First-principles data

ωB97M(2) with measured sublimation enthalpies and rev-vdW-DF2's formation energy of the solid predicts that the reaction IrCp(CO)2(g) + AlI3(g) + 1/2 H2(g) → IrAl(s) + CpH(g) + 2 CO(g) + 3/2 I2(g) (remark: the same calculation in ωB97M-V missed its lab check) has a reaction enthalpy at 298 K of 2.89 eV.

ωB97M-V with measured sublimation enthalpies gives the reaction IrH(PF3)4(g) + 23/3 NH3(g) → Ir(s) + 23/6 N2(g) + 4 PH3(g) + 12 HF(g) (remark: this method missed its lab check) a reaction enthalpy at 298 K of 12.89 eV.

ωB97M-V with measured sublimation enthalpies gives the reaction Rh(acac)(cod)(g) + 11 (CH3)2NNH2(g) → Rh(s) + 11 CH3NCH2(g) + 11 HCN(g) + 2 CO(g) + 41/2 H2(g) (acac: acetylacetonate, cod: 1,5-cyclooctadiene) (remark: this method missed its lab check) a reaction enthalpy at 298 K of 17.36 eV.

ωB97M(2) with measured sublimation enthalpies gives the reaction Mo(N(CH3)2)4(g) + 2 BH3(g) → Mo(s) + 2 BH2N(CH3)2(g) + 2 CH2NH(g) + 2 CH4(g) (remark: the same calculation in ωB97M-V missed its lab check) a reaction enthalpy at 298 K of -4.53 eV.

ωB97M(2) with measured sublimation enthalpies gives the reaction Ru(cymene)(tmm)(g) + 14 O2(g) → Ru(s) + 14 CO2(g) + 10 H2(g) (cymene: p-cymene, tmm: trimethylenemethane) (remark: the same calculation in ωB97M-V missed its lab check) a reaction enthalpy at 298 K of -57.23 eV.

ωB97M-V with measured sublimation enthalpies and rev-vdW-DF2's formation energy of the solid gives the reaction Ni(iPr-dad)2(g) + 4 SiH2Cl2(g) → NiSi2(s) + 4 CH3C(CH2)NH2(g) + 2 SiCl2(g) + 2 C2H4(g) + 4 HCl(g) (iPr-dad: 1,4-diisopropyl-1,4-diazabutadiene) (remark: this method missed its lab check) a reaction enthalpy at 298 K of 5.83 eV.